DFT results

stannite Cu2ZnSiS4 (I-42m) by HSE06 -> calculated least direct gap 2.56 eV; vs expt.: Cu2ZnSiS4 (wurtz-stannite, Pmn21): smallest direct gap = 3.32 eV (300 K)
ZnBeSe2 (I-42d) by the study of doping limits (r2SCAN, against HSE06's band edges) -> n-type doping limit below the conduction-band bottom 0.86 eV, p-type doping limit above the valence-band top -0.51 eV
Cs3OCl (Pnma) by r2SCAN+rVV10 -> formation energy -1.67 eV/atom
Ni7RuO16 (P-3m1) by r2SCAN+U+rVV10 -> volume 9.9 Å³/atom
Hf3SiO8(111) slab (P-43m) by r2SCAN -> surface energy 1.49 J/m2
ScGa2(010) slab (Cmmm) by RPBE -> adsorption energy of whole H2O in RPBE -0.55 eV
InGa16Al15As32(110) slab (I-42m) by r2SCAN -> surface energy 0.77 J/m2
Hf3Si(130) slab (P4_2/n) by r2SCAN -> work function 3.69 eV
FeVTe3 (P2_1/m) by r2SCAN+rVV10 -> density 6.29 g/cm³, energy above competing phases 65 meV/atom, cohesive energy 3.78 eV/atom, states at Fermi level 0.18 per eV per atom
Nb6RuPd (Pm-3) by r2SCAN -> volume 17.2 Å³/atom
Sr3Ga3Ge2NbO14 (P321) by HSE06 -> calculated least direct gap 5.28 eV, calculated band gap with spin-orbit coupling 5.18 eV, density 4.95 g/cm³, energy above competing phases -8 meV/atom
InAsTe3 (R3m) by HSE06 -> calculated least direct gap 1.11 eV, calculated band gap with spin-orbit coupling 0.42 eV
Hf2CoP(100) slab (P2_1/m), no spin by r2SCAN -> surface energy 1.90 J/m2
La16FeO16Se3S8 (Cm) by r2SCANh (remark: the magnetic order is undecided) -> net magnetic moment 0.09 μB/atom
AgBiMo2O8 (C2/m) by r2SCAN+rVV10 -> density 6.80 g/cm³, energy above competing phases 25 meV/atom, cohesive energy 5.15 eV/atom
MgHgS2 (I-42d), (110) surface by r2SCAN+rVV10 -> ionization energy 6.37 eV
stannite Cu2CdSiTe4 by DD-r2SCANH with spin-orbit coupling -> calculated band gap 1.04 eV
Ce3CuSi2 (Pnma) by r2SCAN+rVV10 -> bulk modulus 55 GPa
Ho3Pt2Ga9 (Immm) by r2SCAN -> bulk modulus 101 GPa
RaNi2Zn (Pmma) by r2SCAN -> density 7.82 g/cm³, energy above competing phases 96 meV/atom, cohesive energy 3.09 eV/atom, states at Fermi level 0.59 per eV per atom
Ag16Sn7MoTe16Se8 (Pm), no spin by r2SCAN+rVV10 -> volume 30.7 Å³/atom
In2GeTe (I-42d) by HSE06 -> complexity factor of the holes in HSE06 0.7, hole mass in HSE06, in the lightest direction 0.37 mₑ, hole mass in HSE06, in the heaviest direction 0.43 mₑ, least vertical distance from the holes' band to the next, near its edge, in HSE06 0.07 eV, assured complexity factor of the holes in HSE06 0.7, assured density-of-states mass of the holes in HSE06 0.30 mₑ
Ca6GaN5 (P6_3/mcm) by G0W0@r2SCAN (with r2SCAN's spin-orbit coupling added) -> calculated least direct gap by G0W0 with spin-orbit coupling 2.00 eV, calculated excess of the least direct gap over the band gap by G0W0 with spin-orbit coupling 0.26 eV
Li2PdO3 (C2/m) by r2SCAN -> formation energy -1.44 eV/atom